First-principles data

EuMnOP [Pmc21]
functional: r2SCAN
mean atomic volume: 20.1 Å³ per atom

F12IrRb6 [R-3]
functional: r2SCAN
mean atomic volume: 24.5 Å³ per atom

F4LiPu [I41/a]
functional: r²SCAN+U
mean atomic volume: 13.2 Å³ per atom

Ti5Bi [Cmmm]
functional: r2SCAN
mean atomic volume: 18.6 Å³ per atom

Li3PtO4 [P2/c]
functional: r2SCAN
mean atomic volume: 9.0 Å³ per atom

RbNaCa2Nb4O13 [P4/mmm]
functional: r2SCAN
mean atomic volume: 13.9 Å³ per atom

Ge2Pd5Y [Immm]
functional: r2SCAN
mean atomic volume: 17.0 Å³ per atom

AlGeMg2Rh4 [P4/mmm]
functional: r2SCAN
mean atomic volume: 13.8 Å³ per atom